Computed values

Calculations on SnGaAg2Cu4 [Amm2] (+1% biaxial strain in the (010) plane) with r2SCAN yield a theoretical band gap of 0.00 eV. In experiments on unstrained FeSe2 (Pnnm), the band gap is 0.9 eV. With GW (G0W0 from PBE), we obtain for marcasite-type iron diselenide (+3% uniaxial strain along [001], other dimensions held) (remark: doubtful) a theoretical band gap of 0.48 eV. Calculations on In2CuAg5 [Pmm2] (+5.4% shear strain between [100] and [001]) with PBE yield a theoretical band gap of 0.00 eV. With HSE06, we obtain for tetragonal PbTiO3 [P4mm] (-2.4% biaxial strain in the (110) plane) a theoretical band gap of 3.06 eV. With PBEsol, we obtain for SrCd3F8 [Pm-3m] (at 8 GPa) a theoretical band gap of 3.63 eV. With PBEsol, we obtain for NiSnS2 [P-3m1] a theoretical band gap of 0.00 eV. In the lab, Ta2O5 (phase not stated) shows a band gap of 4.0 eV (n-type). With PBE0@PBE, we obtain for ditantalum pentoxide [Pmmn] (-1% uniaxial strain along [001]) a theoretical band gap of 4.63 eV. With optB86b-vdW, we obtain for IrBC [P63mc] a theoretical band gap of 0.00 eV. Experiment gives unstrained Si3N4 (amorphous) a band gap of 5.0 eV (approximate value). Calculations on beta-trisilicon tetranitride (+3% shear strain between [11-20] and [1-100]) with HSE06@PBE yield a theoretical band gap of 5.77 eV. With r2SCAN, we obtain for ordered Si0.5Ge0.25Sn0.25 [P-4m2] (+1% biaxial strain in the (110) plane) a theoretical band gap of 0.30 eV. Calculations on ordered ZnS0.6Se0.2Te0.2 [C222_1] with PBE0 yield a theoretical band gap of 3.14 eV. Experimentally, CuZr2 (I4/mmm) has a band gap of 0 eV (a metal, no gap). With LDA, we obtain for CuZr2 [I4/mcm] a theoretical band gap of 0.00 eV. Calculations on MoW2O9 [P-3m1] (+0.75% biaxial strain in the (0001) plane) with HSE06@PBE yield a theoretical band gap of 1.93 eV. Calculations on GaTlPAs [Pmm2] with HSE06 (remark: doubtful: the step to a band edge, which was taken from another method's bands, may not hold here) yield a theoretical band gap of 0.00 eV. With rev-vdW-DF2, we obtain for MoSTe [P3m1] (+1% biaxial strain in the (0001) plane) a theoretical band gap of 0.00 eV. Experiment gives unstrained InP (zinc blende, F-43m) a band gap of 1.34 eV (300 K). Calculations on zincblende indium monophosphide (-1.5% uniaxial strain along [110], other dimensions held) with r²SCAN+D3(BJ) yield a theoretical band gap of 1.11 eV.